Simulation summary

crystal, symmetry, case, functional, remark, result
monoclinic HfO2, P21/c, "interstitial H next to interstitial N, net spin 0 μB at charge +2 and 1 μB at charge +1, in a metastable form at charge +2", HISS, one charge is never the lowest (negative U); one vibration describes it poorly; from an extrapolated curve; such values missed their lab check, Huang–Rhys factor S for relaxation in charge state +1 from the geometry of charge state +2 140
beta-silicon nitride, -, "substitutional cadmium impurity at the silicon site, spin state with total moment 1 μB for defect charge +1 and 2 μB for defect charge 0", DD-r²SCAN, the spin is unsure; a lower electronic state was found; one vibration describes it poorly; from an extrapolated curve; such values missed their lab check, Huang–Rhys factor S for relaxation in charge state +1 from the geometry of charge state 0 17
α-quartz SiO2, P3221, "B on Si's site next to a vacancy of O, net spin 1 μB at charge 0 and 0 μB at charge -1", HSE06, the pair isn't bound at some charges; one vibration describes it poorly; such values missed their lab check, Huang–Rhys factor S for relaxation in charge state 0 from the geometry of charge state -1 120; effective vibrational quantum ħΩ at charge 0 along the generalized coordinate Q between charge states 0 and -1 22 meV; Huang–Rhys factor S for relaxation in charge state -1 from the geometry of charge state 0 50; effective vibrational quantum ħΩ at charge -1 along the generalized coordinate Q between charge states 0 and -1 31 meV; free-to-bound emission linewidth at 0 K (electron capture in charge state 0) 0.52 eV; full width at half maximum of the emission band at 0 K for hole capture at charge -1 0.65 eV
beta-Ga2O3, C2/m, "C on O's site, on the O site with 3 Ga neighbours at a mean 1.87 Å, net spin 1 μB at charge +5 and 0 μB at charge +4", HSE06, it has rearranged away from the named sites; the same atoms are lower as another defect; an unsure charge correction; one vibration describes it poorly; such values missed their lab check, Huang–Rhys factor S for relaxation in charge state +5 from the geometry of charge state +4 56; effective vibrational quantum ħΩ at charge +5 along the generalized coordinate Q between charge states +5 and +4 20 meV; Huang–Rhys factor S for relaxation in charge state +4 from the geometry of charge state +5 86; effective vibrational quantum ħΩ at charge +4 along the generalized coordinate Q between charge states +5 and +4 24 meV; free-to-bound emission linewidth at 0 K (electron capture in charge state +5) 0.38 eV
α-alumina, "R-3c, #167", "substitutional hafnium impurity at the aluminum site, spin state with total moment 1 μB for defect charge 0 and 0 μB for defect charge -1", r2SCAN, one vibration describes it poorly; from an extrapolated curve; such values missed their lab check, Huang–Rhys factor S for relaxation in charge state -1 from the geometry of charge state 0 33